First-principles data

monoclinic ZrO2, beryllium on the zirconium site (Be_{Zr}), charge -1, spin 1/2, about C1 symmetry, nucleus: Zr with 7 O at 2.03 to 2.38 Å, 2.12 Å from the atom with the most spin
functional: r2SCAN on HSE06 geometries
remark: this charge is never the stable one; the isotropic part is numerically unsure by about 3 MHz; the isotropic part lacks core polarization; in a test radical the isotropic part was over 25% off the all-electron value
isotropic hyperfine parameter a for zirconium-91: 17.1 MHz

monoclinic HfO2 [P21/c], Sn on Hf's site next to interstitial H, net spin 1 μB at charge -2 and 0 μB at charge -3
functional: HSE06 hybrid DFT
remark: one charge is never the lowest (negative U); the pair isn't bound at some charges; the host also self-traps holes; such energies were too low in their lab check
E_em for hole capture at q = -3 (vertical, if radiative): 3.13 eV
vertical valence-band-to-defect transition energy, initial charge -2: 5.56 eV

migration of As atoms through the bulk rhodium lattice
functional: RPBE
remark: the same calculation in r2SCAN missed its lab check
migration energy of the As–vacancy pair on Rh sites: 1.21 eV

a-Ga-Zn-O (cation ratio Ga:Zn = 2:1), O atom (bonded to 2 Ga and 1 Zn; 3.46 Å from the defect) at an O vacancy with one H 3.4 Å away (charge +1; as H on metal; the missing O was bonded to 2 Ga and 1 Zn; the metals nearest to the vacant site are Ga at 1.7 Å, Ga at 2.0 Å, Zn at 2.1 Å, Ga at 3.3 Å and Zn at 3.4 Å)
functional: r2SCAN meta-GGA
remark: not checked against measurements; a learned potential made the glass; without the cell's charged background, about 0.2 eV higher per unit of positive charge; with the core hole its sign may differ
O 1s binding energy shift in the initial-state approximation, relative to the O mean in the pristine film: 0.14 eV
ΔE_B(O 1s, initial state) with respect to the same site in the defect-free cell: -0.13 eV

Ti on Hf's site in a stack of monoclinic HfO2(010) between Mo(110) electrodes, 2.6 Å from the electrode's outer plane at interface 1, at a site bonded to 1 Mo + 5 O, 9.4×10¹³ per cm²
functional: HSE06 hybrid DFT
remark: one site in one model; only its sign was checked against measurements
electron Schottky barrier shift (positive if the effective work function rises): 0.08 eV

alpha-quartz GeO2 [P3_121], interstitial gold diffusion, path: the lowest for long-range travel along one line, charge +1
functional: HSE06 hybrid DFT
remark: not checked against measurements
diffusion barrier: 0.54 eV

interstitial H near the interface of SiO2 on GaN(1-100), 2.9 Å into the amorphous SiO2 from interface 2, bonded to 1 O at charge +1, bonded to 2 Ga at charge -1
functional: HSE06 hybrid DFT
remark: one site in one model; a metastable level; its depth differs with its charge; this method missed its lab check; includes rebonding
E_T,vert(-1→0) − E_V(GaN): 0.62 eV
E_rel (q: -1 → 0, after the vertical transition): 1.77 eV
mass-weighted distortion ΔQ (0/-1): 5.3 amu^½ Å

adsorbed CH3CH2OH on Ir(111) with preadsorbed Cl at 7.8 atoms/nm², surface cell area 1.03 nm²
functional: rev-vdW-DF2
remark: this method missed its lab check on clean surfaces; the layer rearranges into a higher form than its reference, and a lower one may exist; the search may have missed a lower arrangement of the layer
E_ad (negative = bound): -0.69 eV
adsorption energy difference from the bare surface (positive if weaker): 0.10 eV

α-Al2O3, defect pair of gallium on the aluminum site and zinc on the aluminum site (Ga_{Al}–Zn_{Al}), charge +1, spin 1, about C1 symmetry, nucleus: O with 3 Al at 1.89 to 2.03 Å and 1 Zn at 2.23 Å, with the most spin
functional: DD-PBE0 on HSE06 geometries
remark: HSE06, which gave the structure, may spread the hole too far
isotropic ¹⁷O hyperfine constant A_iso: -22.2 MHz
anisotropic part b of the ¹⁷O hyperfine interaction (A∥ = a_iso + 2b): -53.8 MHz
¹⁷O nuclear quadrupole coupling e²Qq/h: -12.0 MHz
∫(ρ↑ − ρ↓) dV over the atom's Voronoi cell: 0.668 electrons

an S vacancy with added H near the interface of amorphous HfO2 on monolayer WS2, 1.5 Å into the monolayer WS2 from interface 1
functional: HSE06+D3(BJ)
remark: one site in one model; the passivant doesn't stay bonded at the defect; its depth differs with its charge; this method missed its lab check
isotropic hyperfine coupling constant A_iso of the 183W nucleus with the most spin density, charge state 0: -10.1 MHz

Cl-Si(111) surface, reaction SiH4(g) + Cl* → SiH3* + HCl(g) (exchange with a surface group; the two bonds swap partners) at a surface Si atom, 1.15 nm² supercell
functional: transition-state theory on rev-vdW-DF2//r2SCAN+rVV10
remark: not checked against measurements; a lower path may exist
log10 of the number of barrier crossings per second per free site from the gas at 1 Torr and 400 °C: -24.4
log10 of the number of barrier crossings per second per free site from the gas at 1 Torr and 600 °C: -18.0
log10 of the number of barrier crossings per second per free site from the gas at 1 Torr and 800 °C: -14.0
log10 of the number of barrier crossings per second per free site from the gas at 1 Torr and 1000 °C: -11.2

cubic InAs [F-43m], manganese on the indium site (Mn_{In}), charge state -1, 5 unpaired electrons, free-carrier scattering neglected, defect concentration 1 × 10²⁰ cm⁻³
functional: PBEsol (partly with r2SCAN force constants) + T-matrix and Boltzmann transport
remark: the same calculation in r2SCAN missed its lab check on dopants that give free carriers; the defect's scattering is probably a little low; leaves out scattering by the defect's spin or reorientation; the change in the bonds probably reaches beyond the atoms calculated; the host's gap nearly or wholly closes in this functional
LTC at 300 K with a 20 nm boundary MFP: 2.74 W/(m K)
LTC at 300 K with a 100 nm boundary MFP: 5.38 W/(m K)
LTC at 300 K with a 1000 nm boundary MFP: 10.0 W/(m K)

the reaction Cu(CH3CH(CH2)CH3)* → Cu* + CH3CH(CH2)CH3* on Al/Cu-terminated θ-CuAl2(101)
functional: harmonic transition-state theory on optB88-vdW//rev-vdW-DF2
remark: the same calculation in rev-vdW-DF2 missed its lab check on barriers; the surface itself rearranges; only an estimate, as no saddle converged
log10 of the reverse reaction rate per site in s⁻¹ at unit coverages and 300 °C: 10.4

polar orthorhombic ZrO2 (space group Pca2_1) with 6.25% of the cations replaced by Y and 6.25% by V, σ = 0, Zr28Y2V2O64 SQS (one configuration), monodomain, direction 1 = longest axis, direction 3 = +P defined from the fluorite structure
functional: DFT-LDA
remark: not checked against measurements; uncertain, as one strain is very soft; functionals disagree widely
piezo coefficient d33: -3.3 pm/V

single hafnium adatom at an A-type step, with its square microfacet, on Au(111)
functional: RPBE
remark: the same calculation in r2SCAN+rVV10 missed its lab check on barriers; the adatom is metastable, as it's lower once it enters or rearranges the surface; it may sink or react before it hops
upper-terrace surface diffusion activation energy, hop mechanism: 0.000 eV

a-In–Ga–Zn–O with cation ratio In:Ga:Zn = 1:4:1, Ga atom (bonded to 4 O at 1.84 to 1.89 Å) (the higher in coupling of 2 such), quenched, defect-free, sample ID 3
functional: HSE06 on r2SCAN geometries
remark: such values missed their lab check; a learned potential made the glass
gallium-71 quadrupolar coupling C_Q: 13.7 MHz

amorphous In-Ga oxide (In:Ga = 1:5), Ga atom (neighbours O at 1.85, 1.85, 1.87 and 1.87 Å; nearest metal Ga at 3.07 Å; 2.13 Å from the defect) at an O vacancy (charge +2; the missing O was bonded to 3 Ga; nearest metals Ga at 1.6 Å, Ga at 2.0 Å, Ga at 2.1 Å, In at 2.9 Å and Ga at 3.6 Å)
functional: r2SCAN meta-GGA
remark: not checked against measurements; a learned potential made the glass; without the cell's charged background, about 0.2 eV higher per unit of positive charge; with the core hole its sign may differ
Ga 1s binding energy shift in the initial-state approximation, relative to the Ga mean in the pristine film: 0.93 eV
ΔE_B(Ga 1s, initial state) with respect to the same site in the defect-free cell: 0.96 eV

AlSb [F-43m], recoiling Al atom, bonded to 4 Sb, 144-atom cell at 0 K, kicked about 3° off [111], 3° from pointing at a bonded neighbour, on a line that passes 0.1 Å from the Sb atom 2.7 Å ahead, one trajectory after a recoil of 13.1 eV
functional: HSE06 on r2SCAN geometries
remark: not checked against measurements
maximum potential energy along the trajectory relative to the perfect crystal: 11.22 eV

Al(CH3O)(CH3)2 + CH3OH → Al(CH3O)2(CH3) + CH4 (gas-phase protonolysis)
functional: ωB97M-V//ωB97X-D3(BJ)
κ_Eckart (highest TS, 100 °C): 1
κ_Eckart (highest TS, 200 °C): 1
κ_Eckart (highest TS, 300 °C): 1
κ_Eckart (highest TS, 400 °C): 1

polar orthorhombic ZrO2 (space group Pca2_1) with 6.25% of the cations replaced by Ba and 12.5% by Nb, cell and ions relaxed to zero stress, single Zr26Nb4Ba2O64 SQS cell
functional: DFT (PBEsol)
remark: not checked against measurements
a-axis lattice constant: 5.291 Å
lattice parameter b: 5.089 Å
lattice constant c: 5.093 Å

wurtzite AlN [P63mc], Mg on Al's site next to Mg on Al's site, charge -1, spin 1/2, about Cs symmetry, nucleus: Mg with 4 N at 1.99 to 2.14 Å, part of the defect, 2.14 Å from the atom with the most spin
functional: PBEsol on HSE06 geometries
remark: the isotropic part lacks core polarization
²⁵Mg isotropic hyperfine coupling constant: 3.63 MHz
anisotropic ²⁵Mg hyperfine coupling constant b (A∥ = a + 2b): -1.32 MHz

H2O2* → 2 OH* on CO-precovered Mo(110) (12.5 CO/nm²), surface cell area 1.12 nm²
functional: harmonic transition-state theory on optB88-vdW//rev-vdW-DF2
remark: the same calculation in rev-vdW-DF2 missed its lab check on clean surfaces' barriers; any barrier to entering the layer is left out; no saddle was found on the path
log10 of the probability of reaction per impinging gas molecule at 300 °C, provided the layer does not block it: -0.9

Ta(CH3)3Cl* → Ta(CH3)2Cl* + CH3* on Al-terminated Al3Ta(110) with 2.9 C2H5 nm⁻² preadsorbed, surface cell area 1.4 nm²
functional: r2SCAN+rVV10//rev-vdW-DF2
remark: the same calculation in rev-vdW-DF2 missed its lab check on clean surfaces' barriers; the saddle has no imaginary mode on a rigid slab; the clean surface was searched harder than the layer
E_TS(covered) − E_TS(clean), both relative to the gas phase: 0.52 eV

a-Ga2O3, O atom (bonded to 3 Ga at 1.83 to 2.26 Å), quenched, defect-free, sample ID 6
functional: r2SCAN meta-GGA
remark: such values missed their lab check; a learned potential made the glass
C_Q(¹⁷O): 5.33 MHz
quadrupolar asymmetry: 0.82